DFT results

BLa$_3$Pb (Pm$\bar{3}$m) was studied in PET-OMat-S (machine-learned potential), where its Voigt–Reuss–Hill shear modulus equals 27.50 GPa, its Young's modulus (Voigt–Reuss–Hill average) equals 68.87 GPa, its elastic stiffness constant C$_{11}$ equals 85.39 GPa, its elastic stiffness constant C$_{12}$ equals 26.82 GPa, its elastic stiffness constant C$_{44}$ equals 26.37 GPa and its ν$_H$ equals 0.252.